GGA-PBEsol run on CdHg₅S₅Se [P3m1], Bi_S defect (site 2 of 5), dopant: Bi, 6.67% finished: unit-cell parameter a = 4.207 Å, lattice parameter c = 20.75 Å, average distance from the dopant site to its 4 nearest neighbors = 2.816 Å, atomic volume change ΔΩ/Ω0 = 2.029 %
GGA-PBEsol run on ScInSi2O7 [C2] finished: unit-cell parameter a = 6.571 Å, b-axis length = 8.582 Å, lattice parameter c = 4.717 Å
rev-vdW-DF2 run on SnBiInTe₄ [R3m] finished: unit-cell parameter a = 4.396 Å, lattice parameter c = 40.97 Å, density = 6.924 g/cc, average nearest-neighbor distance ⟨dNN⟩ = 3.059 Å, average spacing between neighboring layers = 13.66 Å
GGA-PBEsol run on HfTi₂N₃ [P3̄m1] finished: unit-cell parameter a = 3.059 Å, lattice parameter c = 7.420 Å, density = 8.733 g/cc, average nearest-neighbor distance ⟨dNN⟩ = 2.143 Å, minimum atomic pair distance r_min = 2.118 Å
r²SCAN run on InGaAl2N4 [Cm] finished: unit-cell parameter a = 11.88 Å, b-axis length = 3.225 Å, lattice parameter c = 5.614 Å, density = 5.149 g/cc, average nearest-neighbor distance ⟨dNN⟩ = 1.926 Å, lattice angle β of the conventional cell = 118.0 deg
GGA-PBEsol run on beta-manganese dioxide finished: unit-cell parameter a = 4.371 Å, lattice parameter c = 2.829 Å [expt.: a = 4.396, c = 2.871 Å (β, rutile type)]
GGA-PBE run on TaGeSi [P3₂12], substitutional vanadium on the tantalum site, substitution level 1/9 finished: unit-cell parameter a = 4.885 Å, lattice parameter c = 6.692 Å, average distance from the dopant site to its 10 nearest neighbors = 2.717 Å, atomic volume change ΔΩ/Ω0 = -1.090 %
PBE+D3(BJ) run on ordered Hf₀.₆Zr₀.₄STe [P3m1], I_Te defect (site 3 of 5), dopant: I, 6.67% finished: unit-cell parameter a = 3.737 Å, lattice parameter c = 31.20 Å, average distance from the dopant site to its 3 nearest neighbors = 2.956 Å, atomic volume change ΔΩ/Ω0 = 0.192 %